crystal  space group  system  functional  result
NiRhScSi$_{3}$  C2/m  $\mathrm{Sn_{Si}}$ center (3-fold site), 1 of 24 replaced  DFT (r2SCAN)  lattice constant a 5.543 Å; lattice constant b 5.544 Å; lattice constant c 12.07 Å; mean distance from the doped site to its 3 nearest neighbours 2.458 Å; change in volume per atom 1.297 %
La$_{2}$MgCa  P4mm  -  DFT (r2SCAN)  lattice constant a 3.758 Å; lattice constant c 9.994 Å; density 4.026 g/cm³; mean distance to the nearest neighbour 3.522 Å; shortest distance between two atoms 3.458 Å